compound	space group	case	method	remark	result
RbAu4In2	I4/mcm	r2SCAN structure	HSE06 + Boltzmann transport with a constant relaxation time	the same calculation in r2SCAN missed its lab check on Hall coefficients for a constant mean free path; the mean Hall coefficient's sign depends on the scattering that is assumed; so anisotropic that a polycrystal's value can lie far from the mean	normal Hall coefficient at 295 K (low field along a, negative for n-type conduction) -1.60 ×10⁻¹⁰ m³/C; ordinary weak-field Hall coefficient at 295 K with the field along the c axis (negative for electron-like carriers) 9.84 ×10⁻¹⁰ m³/C; ordinary ⟨R$_H$⟩ (295 K, B → 0, orientation average) 2.21 ×10⁻¹⁰ m³/C
Re$_2$N	P6$_3$/mmc	r2SCAN structure	r2SCAN + Boltzmann transport with a constant relaxation time	this method missed its lab check on Hall coefficients for a constant mean free path	normal Hall coefficient at 295 K (low field along a, negative for n-type conduction) -1.24 ×10⁻¹⁰ m³/C; ordinary weak-field Hall coefficient at 295 K with the field along the c axis (negative for electron-like carriers) -2.20 ×10⁻¹⁰ m³/C; ordinary ⟨R$_H$⟩ (295 K, B → 0, orientation average) -1.56 ×10⁻¹⁰ m³/C
AgCu$_4$Zr	F$\bar{4}$3m	r2SCAN structure	PBEsol + Boltzmann transport with a constant relaxation time	the same calculation in r2SCAN missed its lab check on Hall coefficients for a constant mean free path; the mean Hall coefficient's sign depends on the scattering that is assumed	ordinary Hall coefficient for ω$_{cτ}$ ≪ 1 at 295 K (R$_H$ < 0 for electrons) -0.351 ×10⁻¹⁰ m³/C
LaIrP	I41md	r2SCAN structure	r2SCAN + Boltzmann transport with a constant mean free path	this method missed its lab check; a component's sign depends on the scattering that is assumed	normal Hall coefficient at 295 K (low field along a, negative for n-type conduction) 2.65 ×10⁻¹⁰ m³/C; ordinary weak-field Hall coefficient at 295 K with the field along the c axis (negative for electron-like carriers) 1.02 ×10⁻¹⁰ m³/C; ordinary ⟨R$_H$⟩ (295 K, B → 0, orientation average) 2.10 ×10⁻¹⁰ m³/C
lanthanum aluminum germanide	I4$_1$md	r2SCAN structure	HSE06 + Boltzmann transport with a constant mean free path	the same calculation in r2SCAN missed its lab check; its Fermi surface is small, so slight doping could change this greatly; this method found a gap on its coarse mesh, which may be false	normal Hall coefficient at 295 K (low field along a, negative for n-type conduction) -87.1 ×10⁻¹⁰ m³/C; ordinary weak-field Hall coefficient at 295 K with the field along the c axis (negative for electron-like carriers) 109 ×10⁻¹⁰ m³/C; ordinary ⟨R$_H$⟩ (295 K, B → 0, orientation average) -21.9 ×10⁻¹⁰ m³/C
Mo$_3$S$_3$Br	R$\bar{3}$	r2SCAN structure	r2SCAN with spin–orbit coupling + Boltzmann transport with a constant relaxation time	the same calculation in r2SCAN missed its lab check on Hall coefficients for a constant mean free path; a component's sign depends on the scattering that is assumed	normal Hall coefficient at 295 K (low field along a, negative for n-type conduction) 6.00 ×10⁻¹⁰ m³/C; ordinary weak-field Hall coefficient at 295 K with the field along the c axis (negative for electron-like carriers) 6.10 ×10⁻¹⁰ m³/C; ordinary ⟨R$_H$⟩ (295 K, B → 0, orientation average) 6.04 ×10⁻¹⁰ m³/C
B2 ZnSc	-	-	r2SCAN + Boltzmann transport with electron-phonon scattering	this method missed its lab check on Hall coefficients for a constant mean free path; may not be converged	ordinary Hall coefficient for ω$_{cτ}$ ≪ 1 at 295 K (R$_H$ < 0 for electrons) -0.051 ×10⁻¹⁰ m³/C; phonon-limited Hall mobility μ$_H$ at 295 K 0.25 cm²/(V s)
NaPd3Si2	Imm2	r2SCAN structure, axes c < a < b	r2SCAN + Boltzmann transport with a constant relaxation time	this method missed its lab check on Hall coefficients for a constant mean free path	normal Hall coefficient at 295 K (low field along a, negative for n-type conduction) 0.015 ×10⁻¹⁰ m³/C; ordinary low-field Hall coefficient R$_H$ for B ∥ b at 295 K (negative for electrons) -11.8 ×10⁻¹⁰ m³/C; ordinary weak-field Hall coefficient at 295 K with the field along the c axis (negative for electron-like carriers) -8.44 ×10⁻¹⁰ m³/C; ordinary ⟨R$_H$⟩ (295 K, B → 0, orientation average) -6.73 ×10⁻¹⁰ m³/C
Pd7Se2	P21/c	r2SCAN structure, axes b < a < c	r2SCAN + Boltzmann transport with a constant mean free path	this method missed its lab check; the mean Hall coefficient's sign depends on the scattering that is assumed; the bands' parts of the mean Hall coefficient nearly cancel, so unequal scattering could change even its sign	ordinary ⟨R$_H$⟩ (295 K, B → 0, orientation average) -0.453 ×10⁻¹⁰ m³/C
TlMg$_2$	P$\bar{6}$2m	r2SCAN structure	r2SCAN with spin–orbit coupling + Boltzmann transport with a constant relaxation time	the same calculation in r2SCAN missed its lab check on Hall coefficients for a constant mean free path; a component's sign depends on the scattering that is assumed	normal Hall coefficient at 295 K (low field along a, negative for n-type conduction) 0.538 ×10⁻¹⁰ m³/C; ordinary weak-field Hall coefficient at 295 K with the field along the c axis (negative for electron-like carriers) -1.72 ×10⁻¹⁰ m³/C; ordinary ⟨R$_H$⟩ (295 K, B → 0, orientation average) -0.215 ×10⁻¹⁰ m³/C
MgZn2-type Pb$_2$K	-	r2SCAN structure	HSE06 + Boltzmann transport with a constant mean free path	the same calculation in r2SCAN missed its lab check	normal Hall coefficient at 295 K (low field along a, negative for n-type conduction) -2.85 ×10⁻¹⁰ m³/C; ordinary weak-field Hall coefficient at 295 K with the field along the c axis (negative for electron-like carriers) 1.20 ×10⁻¹⁰ m³/C; ordinary ⟨R$_H$⟩ (295 K, B → 0, orientation average) -1.50 ×10⁻¹⁰ m³/C
Au$_4$Ca$_3$	R$\bar{3}$	r2SCAN structure	r2SCAN + Boltzmann transport with a constant relaxation time	this method missed its lab check on Hall coefficients for a constant mean free path	normal Hall coefficient at 295 K (low field along a, negative for n-type conduction) -2.33 ×10⁻¹⁰ m³/C; ordinary weak-field Hall coefficient at 295 K with the field along the c axis (negative for electron-like carriers) -4.92 ×10⁻¹⁰ m³/C; ordinary ⟨R$_H$⟩ (295 K, B → 0, orientation average) -3.20 ×10⁻¹⁰ m³/C
Sn$_3$Au$_3$K	Pmmn	r2SCAN structure, axes a < b < c	PBEsol + Boltzmann transport with a constant mean free path	the same calculation in r2SCAN missed its lab check	normal Hall coefficient at 295 K (low field along a, negative for n-type conduction) 0.890 ×10⁻¹⁰ m³/C; ordinary low-field Hall coefficient R$_H$ for B ∥ b at 295 K (negative for electrons) -1.91 ×10⁻¹⁰ m³/C; ordinary weak-field Hall coefficient at 295 K with the field along the c axis (negative for electron-like carriers) -1.20 ×10⁻¹⁰ m³/C; ordinary ⟨R$_H$⟩ (295 K, B → 0, orientation average) -0.740 ×10⁻¹⁰ m³/C
Rh$_5$Ca$_2$B$_4$	Fmmm	r2SCAN structure, axes a < b < c	LAK + Boltzmann transport with a constant mean free path	the same calculation in r2SCAN missed its lab check	normal Hall coefficient at 295 K (low field along a, negative for n-type conduction) 2.38 ×10⁻¹⁰ m³/C; ordinary low-field Hall coefficient R$_H$ for B ∥ b at 295 K (negative for electrons) 7.24 ×10⁻¹⁰ m³/C; ordinary weak-field Hall coefficient at 295 K with the field along the c axis (negative for electron-like carriers) 6.33 ×10⁻¹⁰ m³/C; ordinary ⟨R$_H$⟩ (295 K, B → 0, orientation average) 5.32 ×10⁻¹⁰ m³/C
C15 Os$_2$La	-	r2SCAN structure	r2SCAN + Boltzmann transport with a constant mean free path	this method missed its lab check	ordinary Hall coefficient for ω$_{cτ}$ ≪ 1 at 295 K (R$_H$ < 0 for electrons) 2.46 ×10⁻¹⁰ m³/C
YZnSn2	P4/nmm	r2SCAN structure	PBEsol + Boltzmann transport with a constant mean free path	the same calculation in r2SCAN missed its lab check	normal Hall coefficient at 295 K (low field along a, negative for n-type conduction) 3.56 ×10⁻¹⁰ m³/C; ordinary weak-field Hall coefficient at 295 K with the field along the c axis (negative for electron-like carriers) 2.09 ×10⁻¹⁰ m³/C; ordinary ⟨R$_H$⟩ (295 K, B → 0, orientation average) 3.07 ×10⁻¹⁰ m³/C
PdTa$_2$Se$_6$	C2/m	r2SCAN structure, axes b < c < a	HSE06 + Boltzmann transport with a constant mean free path	the same calculation in r2SCAN missed its lab check; without dispersion, so weakly bound layers or chains may lie too far apart; the mean Hall coefficient's sign depends on the scattering that is assumed; so anisotropic that a polycrystal's value can lie far from the mean; numerically unsure, as it hardly conducts in one direction	ordinary ⟨R$_H$⟩ (295 K, B → 0, orientation average) -85.1 ×10⁻¹⁰ m³/C
Ga$_9$Rh$_2$	P2$_1$/c	r2SCAN structure, axes b < a < c	LAK + Boltzmann transport with a constant relaxation time	the same calculation in r2SCAN missed its lab check on Hall coefficients for a constant mean free path	ordinary ⟨R$_H$⟩ (295 K, B → 0, orientation average) 2.23 ×10⁻¹⁰ m³/C
Zn$_{11}$Y$_3$	Immm	r2SCAN structure, axes a < b < c	r2SCAN with spin–orbit coupling + Boltzmann transport with a constant relaxation time	the same calculation in r2SCAN missed its lab check on Hall coefficients for a constant mean free path; a component's sign depends on the scattering that is assumed	normal Hall coefficient at 295 K (low field along a, negative for n-type conduction) 1.29 ×10⁻¹⁰ m³/C; ordinary low-field Hall coefficient R$_H$ for B ∥ b at 295 K (negative for electrons) -0.257 ×10⁻¹⁰ m³/C; ordinary weak-field Hall coefficient at 295 K with the field along the c axis (negative for electron-like carriers) 1.78 ×10⁻¹⁰ m³/C; ordinary ⟨R$_H$⟩ (295 K, B → 0, orientation average) 0.939 ×10⁻¹⁰ m³/C
polarite (BiPbPd$_2$)	-	r2SCAN structure, axes b < a < c	PBEsol + Boltzmann transport with a constant relaxation time	the same calculation in r2SCAN missed its lab check on Hall coefficients for a constant mean free path; a component's sign depends on the scattering that is assumed	normal Hall coefficient at 295 K (low field along a, negative for n-type conduction) -3.99 ×10⁻¹⁰ m³/C; ordinary low-field Hall coefficient R$_H$ for B ∥ b at 295 K (negative for electrons) 0.499 ×10⁻¹⁰ m³/C; ordinary weak-field Hall coefficient at 295 K with the field along the c axis (negative for electron-like carriers) -0.749 ×10⁻¹⁰ m³/C; ordinary ⟨R$_H$⟩ (295 K, B → 0, orientation average) -1.41 ×10⁻¹⁰ m³/C
S-phase MgCuAl$_2$	-	r2SCAN structure, axes a < c < b	r2SCAN + Boltzmann transport with a constant mean free path	this method missed its lab check	normal Hall coefficient at 295 K (low field along a, negative for n-type conduction) 2.85 ×10⁻¹⁰ m³/C; ordinary low-field Hall coefficient R$_H$ for B ∥ b at 295 K (negative for electrons) 3.54 ×10⁻¹⁰ m³/C; ordinary weak-field Hall coefficient at 295 K with the field along the c axis (negative for electron-like carriers) 2.75 ×10⁻¹⁰ m³/C; ordinary ⟨R$_H$⟩ (295 K, B → 0, orientation average) 3.05 ×10⁻¹⁰ m³/C
nickel digermanide	Cmce	r2SCAN structure, axes c < b < a	PBEsol + Boltzmann transport with a constant relaxation time	the same calculation in r2SCAN missed its lab check on Hall coefficients for a constant mean free path	normal Hall coefficient at 295 K (low field along a, negative for n-type conduction) 3.52 ×10⁻¹⁰ m³/C; ordinary low-field Hall coefficient R$_H$ for B ∥ b at 295 K (negative for electrons) -1.08 ×10⁻¹⁰ m³/C; ordinary weak-field Hall coefficient at 295 K with the field along the c axis (negative for electron-like carriers) -1.32 ×10⁻¹⁰ m³/C; ordinary ⟨R$_H$⟩ (295 K, B → 0, orientation average) 0.371 ×10⁻¹⁰ m³/C
yttrium tetraboride	P4/mbm	r2SCAN structure	r2SCAN with spin–orbit coupling + Boltzmann transport with a constant mean free path	the same calculation in r2SCAN missed its lab check; so anisotropic that a polycrystal's value can lie far from the mean	normal Hall coefficient at 295 K (low field along a, negative for n-type conduction) -1.06 ×10⁻¹⁰ m³/C; ordinary weak-field Hall coefficient at 295 K with the field along the c axis (negative for electron-like carriers) -16.6 ×10⁻¹⁰ m³/C; ordinary ⟨R$_H$⟩ (295 K, B → 0, orientation average) -6.24 ×10⁻¹⁰ m³/C
Heusler YPd2Pb	Fm-3m	r2SCAN structure	HSE06 + Boltzmann transport with a constant mean free path	the same calculation in r2SCAN missed its lab check; the lattice has imaginary phonons at 295 K in one or more functionals	ordinary Hall coefficient for ω$_{cτ}$ ≪ 1 at 295 K (R$_H$ < 0 for electrons) 2.89 ×10⁻¹⁰ m³/C